DFT results

| formula | functional | remark | result |
|---|---|---|---|
| CuZn(110) on Sr-ended SrHfO3(101) (orthorhombic perovskite structure) | r²SCAN+rVV10 with HSE06 band edges | - | ΦBn 2.48 eV |
| AlP (001) covered by Ir₂P | r²SCAN with HSE06 band edges | this method failed its lab check | ΦBn 0.30 eV; ΦBp 1.96 eV |
| 3C-SiC (110) covered by Ta₅B₆ | r²SCAN with HSE06 band edges | this method failed its lab check | ΦBn 0.53 eV; ΦBp 1.69 eV |
| amorphous Nb0.9Er0.1O1.75N0.44 on 4H-SiC | r²SCAN with hybrid band edges | a learned potential made the glass; this method failed a lab check: barrier for electrons; 4f levels left out | conduction band offset (Nb₀.₉Er₀.₁O₁.₇₅N₀.₄₄ minus 4H-SiC) -0.578 eV |
| BaNbO₃ (111)/rhombohedral Ga₂O₃ (0001) stack | r²SCAN+rVV10 with HSE06 band edges | this method failed a lab check: a barrier's change between two metals on one substrate | ΦBn 0.03 eV; ΦBp 4.61 eV |
| diamond (100) covered by ScGe | r²SCAN with HSE06 band edges | this method failed its lab check | ΦBn 3.86 eV; ΦBp 1.43 eV |
| β-W (100)/NdB₃O₆ (101̄) stack | r²SCAN+rVV10 with HSE06 band edges | this method failed a lab check: a barrier's change between two metals on one substrate; 4f levels left out | ΦBn 3.05 eV; ΦBp 4.40 eV |
| Cd (0001) deposited on pseudobrookite-type Ta₃N₅ (110) | r²SCAN+rVV10 with HSE06 band edges | - | ΦBn 0.35 eV |
| Nb5Si3 on Si(111), with segregated Ca | r²SCAN with HSE06 band edges | this method failed its lab check | ΦBn 0.18 eV; ΦBp 0.94 eV |
| AlGaN₂ (101̄0) covered by Yb | r²SCAN with HSE06 band edges | this method failed its lab check | ΦBn 2.26 eV; ΦBp 1.92 eV |
| SiGe (100) covered by Zn | r²SCAN with HSE06 band edges | - | ΦBn 0.72 eV; ΦBp 0.31 eV |
| β-Ga₂O₃ (100) covered by Nb₂Se₃ | r²SCAN with HSE06 band edges | this method failed its lab check | ΦBn 1.74 eV; ΦBp 2.44 eV |
| Ir₂P (111)/HfSiO₄ (100) stack | r²SCAN+rVV10 with HSE06 band edges | this method failed a lab check: a barrier's change between two metals on one substrate | ΦBn 3.28 eV; ΦBp 4.01 eV |
| GaN (0001) covered by ScRh₃ | r²SCAN with HSE06 band edges | this method failed its lab check | ΦBn 1.39 eV; ΦBp 1.76 eV |
| GaAs (110) covered by YPt₃ | r²SCAN with HSE06 band edges | this method failed its lab check | ΦBn 0.85 eV; ΦBp 0.38 eV |
| Pt₂Si (100)/Lu₂SiO₅ (111̄) stack | r²SCAN+rVV10 with HSE06 band edges | this method failed a lab check: a barrier's change between two metals on one substrate | ΦBn 3.12 eV; ΦBp 3.39 eV |
| Dy (101̄0)/HfO₂ (010) [Pbca] stack | r²SCAN+rVV10 with HSE06 band edges | this method failed a lab check: a barrier's change between two metals on one substrate; 4f levels left out | ΦBn 1.25 eV; ΦBp 4.76 eV |
| CoGa3 on ZnO(000-1) | r²SCAN with HSE06 band edges | this method failed its lab check | ΦBn -0.09 eV; ΦBp 2.59 eV |
| InAs (110) covered by NiAs | r²SCAN with HSE06 band edges | this method failed a lab check: a barrier's change between two contacts on one III–V crystal; this method failed a lab check: a barrier's change between two nitrides or other such compounds on Si or Ge | ΦBn -0.42 eV; ΦBp 0.67 eV |
| hexagonal C (0001)/CaMg₂N₂ (101̄1) stack | r²SCAN+rVV10 with HSE06 band edges | this method failed a lab check: a barrier's change between two metals on one substrate | ΦBn 2.81 eV; ΦBp 0.49 eV |
| Ta (110)/SnSe₂ (0001) stack | r²SCAN+rVV10 with HSE06 band edges | this method failed a lab check: a barrier's change between two metals on one substrate | ΦBn 0.30 eV; ΦBp 0.97 eV |
| Sn (100) deposited on thortveitite-type Y₂Si₂O₇ (110) | r²SCAN+rVV10 with HSE06 band edges | - | ΦBn 2.56 eV |
| NiAl (110)/AlInAs₂ (100) [zincblende (110)] stack | r²SCAN+rVV10 with HSE06 band edges | this method failed a lab check: a barrier's change between two metals on one substrate | ΦBn 0.42 eV; ΦBp 0.97 eV |
| Sn (100) deposited on M′-fergusonite-type YTaO₄ (010) | r²SCAN+rVV10 with HSE06 band edges | - | ΦBn 1.20 eV |